orthorhombic TlBaVO4 in Pnma; r2SCAN meta-GGA; elastic tensor component C11: 89.9 GPa; elastic tensor component C12: 34.9 GPa; elastic tensor component C13: 35.8 GPa; elastic tensor component C22: 84.9 GPa; elastic tensor component C23: 38.1 GPa; elastic tensor component C33: 87.7 GPa
orthorhombic La3MgZn in Cmcm; r2SCAN meta-GGA; elastic tensor component C44: 31.6 GPa; elastic tensor component C55: 15.9 GPa; elastic tensor component C66: 30.9 GPa
orthorhombic CaPtIn4 in Cmcm; r2SCAN meta-GGA; elastic tensor component C11: 109 GPa; elastic tensor component C12: 33.5 GPa; elastic tensor component C13: 61.2 GPa; elastic tensor component C22: 130 GPa; elastic tensor component C23: 44.6 GPa; elastic tensor component C33: 84.8 GPa
La4AgAuN in Cmcm; r2SCAN meta-GGA; elastic tensor component C44: 13.2 GPa; elastic tensor component C55: 29.4 GPa; elastic tensor component C66: 14.2 GPa
triclinic CH7N7O4 in P-1; r2SCAN+rVV10; elastic tensor component C24: 1.7 GPa; elastic tensor component C25: -1.4 GPa; elastic tensor component C26: 0.5 GPa; elastic tensor component C34: -10.4 GPa; elastic tensor component C35: -0.5 GPa; elastic tensor component C36: -0.2 GPa
K2CN2 in C2/m; r2SCAN meta-GGA; elastic tensor component C44: 6.8 GPa; elastic tensor component C55: 14.9 GPa; elastic tensor component C66: 12.6 GPa; elastic tensor component C15: -3.2 GPa; elastic tensor component C25: 0.7 GPa; elastic tensor component C35: 9.7 GPa
Y2Se2S in Cmcm; r2SCAN meta-GGA; elastic tensor component C44: 28.3 GPa; elastic tensor component C55: 22.5 GPa; elastic tensor component C66: 50.7 GPa
Nb2MnSi2 in C2/m; r2SCAN meta-GGA; elastic tensor component C11: 293 GPa; elastic tensor component C12: 137 GPa; elastic tensor component C13: 100 GPa; elastic tensor component C22: 288 GPa; elastic tensor component C23: 124 GPa; elastic tensor component C33: 337 GPa
triclinic C20H20Br4I2N4 in P-1; r2SCAN+rVV10; elastic tensor component C45: 2.4 GPa; elastic tensor component C46: 3.0 GPa; elastic tensor component C56: -2.5 GPa
orthorhombic CaGa in Cmcm; r2SCAN meta-GGA; elastic tensor component C11: 38.3 GPa; elastic tensor component C12: 26.8 GPa; elastic tensor component C13: 30.1 GPa; elastic tensor component C22: 79.8 GPa; elastic tensor component C23: 23.1 GPa; elastic tensor component C33: 96.5 GPa
TlH3As4O12 in P1; r2SCAN meta-GGA; elastic tensor component C11: 110 GPa; elastic tensor component C12: 12.2 GPa; elastic tensor component C13: 24.5 GPa; elastic tensor component C22: 79.5 GPa; elastic tensor component C23: 11.5 GPa; elastic tensor component C33: 43.0 GPa
orthorhombic Ga3Te3I in Pnma; r2SCAN+rVV10; elastic tensor component C11: 29.0 GPa; elastic tensor component C12: 10.3 GPa; elastic tensor component C13: 11.7 GPa; elastic tensor component C22: 69.4 GPa; elastic tensor component C23: 7.4 GPa; elastic tensor component C33: 22.7 GPa
V2Si in Pnma; r2SCAN meta-GGA; elastic tensor component C44: 132 GPa; elastic tensor component C55: 98.9 GPa; elastic tensor component C66: 160 GPa
monoclinic Ca2ZnRuO6 in C2/m; r2SCAN meta-GGA; elastic tensor component C11: 238 GPa; elastic tensor component C12: 98.8 GPa; elastic tensor component C13: 125 GPa; elastic tensor component C22: 227 GPa; elastic tensor component C23: 112 GPa; elastic tensor component C33: 254 GPa
Ag2ZrTeO6 in R-3; r2SCAN meta-GGA; elastic tensor component C15: -2.7 GPa
monoclinic C10H12Cl2CuO6 in C2/c; r2SCAN+rVV10; elastic tensor component C44: 7.9 GPa; elastic tensor component C55: 9.4 GPa; elastic tensor component C66: 1.6 GPa; elastic tensor component C15: -2.4 GPa; elastic tensor component C25: 2.0 GPa; elastic tensor component C35: 5.7 GPa
monoclinic Y2NiGe in P21/m; r2SCAN meta-GGA; elastic tensor component C44: 54.7 GPa; elastic tensor component C55: 38.2 GPa; elastic tensor component C66: 63.3 GPa; elastic tensor component C15: 2.2 GPa; elastic tensor component C25: -4.6 GPa; elastic tensor component C35: -6.9 GPa
WRhIr2 in Ama2; r2SCAN meta-GGA; elastic tensor component C11: 671 GPa; elastic tensor component C12: 220 GPa; elastic tensor component C13: 226 GPa; elastic tensor component C22: 626 GPa; elastic tensor component C23: 213 GPa; elastic tensor component C33: 619 GPa
monoclinic PdBiAs2 in C2/m; r2SCAN meta-GGA; elastic tensor component C11: 215 GPa; elastic tensor component C12: 36.6 GPa; elastic tensor component C13: 48.8 GPa; elastic tensor component C22: 126 GPa; elastic tensor component C23: 63.4 GPa; elastic tensor component C33: 89.5 GPa
triclinic AlSeCl7 in P1; r2SCAN+rVV10; elastic tensor component C44: 7.4 GPa; elastic tensor component C55: 7.3 GPa; elastic tensor component C66: 9.3 GPa; elastic tensor component C14: 0.1 GPa; elastic tensor component C15: -1.0 GPa; elastic tensor component C16: 1.5 GPa
triclinic Cu4In3AlSe8 in P1; r2SCAN meta-GGA; elastic tensor component C24: 9.5 GPa; elastic tensor component C25: -0.1 GPa; elastic tensor component C26: 0.0 GPa; elastic tensor component C34: -9.9 GPa; elastic tensor component C35: -0.2 GPa; elastic tensor component C36: -0.1 GPa
Ag2MgSnTe4 in I-42m; r2SCAN+rVV10; elastic tensor component C11: 51.8 GPa; elastic tensor component C12: 38.8 GPa; elastic tensor component C13: 37.6 GPa; elastic tensor component C33: 53.6 GPa; elastic tensor component C44: 17.1 GPa; elastic tensor component C66: 18.0 GPa
monoclinic MnPdRhSe4 in Cm; r2SCAN meta-GGA; elastic tensor component C11: 88.3 GPa; elastic tensor component C12: 47.9 GPa; elastic tensor component C13: 44.5 GPa; elastic tensor component C22: 127 GPa; elastic tensor component C23: 61.7 GPa; elastic tensor component C33: 105 GPa
monoclinic Ca2Si5N8 in P21; r2SCAN meta-GGA; elastic tensor component C46: -3.4 GPa
tetragonal FePd2Pt2 in I4/mmm; r2SCAN meta-GGA; elastic tensor component C11: 353 GPa; elastic tensor component C12: 115 GPa; elastic tensor component C13: 170 GPa; elastic tensor component C33: 280 GPa; elastic tensor component C44: 86.4 GPa; elastic tensor component C66: 39.8 GPa
monoclinic CeAgP4O12 in P21/c; r2SCAN+U; elastic tensor component C44: 20.3 GPa; elastic tensor component C55: 26.1 GPa; elastic tensor component C66: 35.7 GPa; elastic tensor component C15: 3.3 GPa; elastic tensor component C25: 1.2 GPa; elastic tensor component C35: 2.3 GPa
monoclinic Y4Ni4In in C2/m; r2SCAN meta-GGA; elastic tensor component C46: 3.2 GPa
monoclinic Cr3Al8 in C2/m; r2SCAN meta-GGA; elastic tensor component C44: 105 GPa; elastic tensor component C55: 72.5 GPa; elastic tensor component C66: 98.7 GPa; elastic tensor component C15: 0.6 GPa; elastic tensor component C25: -11.1 GPa; elastic tensor component C35: 6.6 GPa
Sc5Ru6Sn in Cmmm; r2SCAN meta-GGA; elastic tensor component C11: 246 GPa; elastic tensor component C12: 130 GPa; elastic tensor component C13: 106 GPa; elastic tensor component C22: 246 GPa; elastic tensor component C23: 105 GPa; elastic tensor component C33: 273 GPa
trigonal LaMgPd2Zn2 in P-3m1; r2SCAN meta-GGA; elastic tensor component C11: 147 GPa; elastic tensor component C12: 87.7 GPa; elastic tensor component C13: 51.0 GPa; elastic tensor component C33: 119 GPa; elastic tensor component C44: 26.6 GPa; elastic tensor component C14: 3.6 GPa
orthorhombic YSc2Te in Cmcm; r2SCAN+rVV10; elastic tensor component C11: 109 GPa; elastic tensor component C12: 40.3 GPa; elastic tensor component C13: 50.0 GPa; elastic tensor component C22: 129 GPa; elastic tensor component C23: 40.9 GPa; elastic tensor component C33: 111 GPa
monoclinic Sr2La3PaN6 in C2/m; r2SCAN meta-GGA; elastic tensor component C11: 201 GPa; elastic tensor component C12: 68.7 GPa; elastic tensor component C13: 72.5 GPa; elastic tensor component C22: 183 GPa; elastic tensor component C23: 56.9 GPa; elastic tensor component C33: 230 GPa